Crystal	Symmetry	System	Method	Remark	Result
dangling bond on an As atom bonded to one Al, one Ga and one In, near the interface of Al₂O₃ with As-terminated In₀.₅Ga₀.₅As(001)	-	1.1 Å into the In0.5Ga0.5As from interface 1, the upper As-terminated (001) face of In0.5Ga0.5As against Al2O3, total charge 0, reaction: among the atoms of As• + NH3, a step that breaks As-As and N-H and forms As-H and As-N	RPBE	one path at one site in one model; not checked against measurements	initial-state energy relative to the isolated neutral dangling bond and gas-phase NH3 0.52 eV; formation energy of the final state from the neutral dangling bond and gas-phase NH3 1.26 eV
C diffusion along the coincidence interface of Rh(111) with bcc Ta(110)	-	6:5 coincidence cell, rotation angle 19.5°, Ta strained by -0.4% and -2.4%	DFT (r2SCAN)	this method missed its lab check; an idealized interface; metastable, as the host can rebuild around the defect; the defect probably lies lower away from the interface	total activation energy for diffusion along [-101] 0.90 eV; total activation energy for diffusion along [1-21] 0.90 eV; activation energy in the easiest direction minus the bulk value -0.71 eV; effective boundary activation energy with segregation, Qgb + E_seg, minus the bulk activation energy (lowest-Q direction) -1.67 eV
unpassivated (110) face of rutile-structured SnO2	-	ordered monolayer of the thiol C12H23F3S (R-SH → RS* + H*, R = 12,12,12-trifluorododecyl, H* on a surface anion), 2.33 × 10¹⁴ molecules/cm², 1 per cell	optB88-vdW on rev-vdW-DF2 geometries	this kind of calculation missed its lab check; sensitive to the slab's thickness; such changes were mostly too negative	surface-dipole contribution to the work function change on coating (vacuum-level step, no band bending) -0.90 eV
hydroxylated m-HfO2(001) with 7.6 bridging OH per nm²	-	reaction O-H* + O-AlMe2* → (O)2AlMe* + CH4 (later ligand exchange; following O-H* + AlMe3 → O-AlMe2* + CH4; the grafted Al is bonded to two O and one OH of the surface), simulation box cross-sectional area: 1.06 nm2	HSE06-D3(BJ)//r2SCAN+rVV10	not checked against measurements	energy of reaction to the separated products at the best site found -0.85 eV
amorphous ternary oxide containing gallium and zinc in a mole ratio of 2 to 1	-	O atom (bonded to 2 Ga and 2 Zn; to 1 Ga and 2 Zn without the defect; 3.99 Å from the defect) at interstitial H (charge +1; as a hydroxyl; nearest metals Ga at 2.5 Å, Zn at 2.6 Å, Ga at 3.2 Å, Zn at 3.3 Å and Ga at 3.3 Å)	DFT (r2SCAN)	such values missed their lab check; a learned potential made the glass; includes a lasting rearrangement of the glass	C_Q(¹⁷O) 3.13 MHz; electric-field-gradient (EFG) asymmetry η 0.78
AlNi	Pm-3m, no. 221	vacancy-mediated antimony diffusion, initial configuration Sb on Ni site plus V(Ni), ground-state pair has Sb shifted to the Al site	PBEsol on r2SCAN geometries	not checked against measurements; may not be converged with the cell's size; the host rearranges differently round the pair and the lone vacancy	solute–vacancy binding enthalpy at 0 K (positive when the pair is bound) 0.64 eV
Ni substituting for Cu at the Σ5 (310)[001] symmetric tilt grain boundary in θ-CuAl2	-	solute coverage of 2.2 nm⁻²	LAK + Landauer transport	the same calculation in r2SCAN missed its lab check on pure metals' clean boundaries; may include another fault beside the boundary; may not be converged	ΔRA relative to the clean boundary 0.025 fΩ m²; AR 0.549 fΩ m²; R̄ 33.3 %; conductance per area from the Landauer formula 0.6063 ×10¹⁵ S/m²
Nb	Im-3m, no. 229	substitutional Ga on the Nb site at the 1/2⟨111⟩ screw dislocation, 1/2⟨111⟩ dislocation, line along ⟨111⟩, one defect every 8.5 Å along the dislocation	DFT (PBEsol)	-	distance between Ga and its closest neighboring atom in the bulk 2.82 Å; Löwdin partial charge of Ga in bulk material -0.81 e
tetragonal (P42/nmc) Hf0.5Zr0.5O2 with Y on 9.38% of the cation sites and V on 9.38% of the cation sites	-	stress-free, one quasi-random Hf13Zr13Y3V3O64 cell	r2SCAN+rVV10	this method missed its lab check	direction-averaged clamped-strain static permittivity 38.7; lowest principal static dielectric constant at constant strain 23.9; intermediate principal static dielectric constant at constant strain 39.9; largest eigenvalue of the static dielectric tensor at fixed strain 52.3
β-Si3N4(0001) with 6.0 × 10¹⁴ Cl/cm² and 6.0 × 10¹⁴ NH/cm²	-	etch step (*N)2(*NH)SiCl + HF(g) + H2O(g) → (*N)2(*NH)SiF + HCl(g) + H2O(g) (HF replacing Cl, with H2O as the proton's relay), simulation box with 1.50 nm² in-plane area	r2SCAN+rVV10	one edge is a state of the slab's back	bottom of the slab's unoccupied states relative to vacuum at the end of the step, with any evolved gas removed -1.82 eV
HfN	Fm-3m, no. 225	vacancy-mediated bismuth diffusion, on the Hf sublattice, in a pair with one Hf vacancy	optB86b-vdW on r2SCAN geometries	not checked against measurements	solute–vacancy binding enthalpy at 0 K (positive when the pair is bound) 0.32 eV
amorphous HfO2 on an amorphous In2O3 substrate	-	O atom (bonded to 3 In at 2.08 to 2.19 Å; 3.0 Å from the defect's centre; 3.1 Å into the amorphous In2O3 from the interface) at an In vacancy with added 3 H (charge +2; 3.5 Å into the amorphous In2O3 from the interface) in a stack	r2SCAN ΔSCF on HSE06 geometries	atoms' shifts narrowly missed their lab check; one small model of the interface; includes a wider rearrangement of the stack	oxygen 1s binding energy minus its average over the interior of the amorphous In2O3 lacking the defect -0.55 eV
amorphous ternary oxide containing indium and gallium in a mole ratio of 3 to 1	-	O atom (bonded to 3 In and 1 Ga; 2.70 Å from the defect) at an O vacancy holding one H (charge -1; as H on metal; the missing O was bonded to 3 In and 1 Ga; nearest metals Ga at 1.7 Å, In at 1.9 Å, In at 2.4 Å, In at 2.5 Å and In at 3.6 Å)	LAK on r2SCAN geometries	such values missed their lab check; a learned potential made the glass; it may ionize in a larger cell; metals trap two of the electrons, and in HSE06 such forms are almost never as stable as charge +1	C_Q(¹⁷O) -2.42 MHz
amorphous ternary oxide containing indium and zinc in a mole ratio of 1 to 2	-	O atom (neighbours Zn at 1.97 Å (which has 4 O), In at 2.06 Å (4 O), Zn at 2.13 Å (4 O), In at 2.28 Å (6 O)), defect-free, melt-quenched sample 5, broadened by 1 eV, energy scale aligned to the experimental peak of ZnO	r2SCAN with half a core hole	not checked against measurements; a learned potential made the glass	X-ray absorption cross-section σ at O K-edge peak 1 of 3 0.93 Mb; peak absorption cross section at the oxygen K edge (2nd peak out of 3) 0.96 Mb; absolute height of the 3rd of 3 oxygen K-edge absorption peaks 0.70 Mb
Ta	Im-3m, no. 229	vacancy-mediated indium diffusion on the tantalum sublattice, path: the lowest for long-range travel	DFT (PBEsol)	a rival form or path lies close; a doubtful electronic state; this method missed its lab check	Em(ΔV/V0 = -1.5%, hydrostatic strain) 0.954 eV; Em(ΔV/V0 = +1.5%, hydrostatic strain) 0.945 eV; migration energy at -2% biaxial strain in the (110) plane for the most favorable orientation 0.876 eV; migration energy at +2% biaxial strain in the (110) plane for the most favorable orientation 0.820 eV; activation energy for migration in the most favorable orientation, uniaxially stressed along [100] to -1% strain 0.941 eV; activation energy for migration in the most favorable orientation, uniaxially stressed along [100] to +1% strain 0.934 eV
hexagonal BN	-	C_N, at the measured lattice, charge +1, atom: N with 3 B at 1.43 to 1.46 Å, 2.5 Å from the defect	r2SCAN ΔSCF	such values missed their lab check	initial-state term of ΔEB(N 1s) (defective minus perfect crystal) 0.96 eV